DFT results

Within DFT-PBEsol, trigonal Mg3RhAg2 (10-10) (P-3m1) (11.8 Å film) is found to have an electronic density of states near the Fermi level (within about 0.2 eV) of 0.390 states/eV per atom.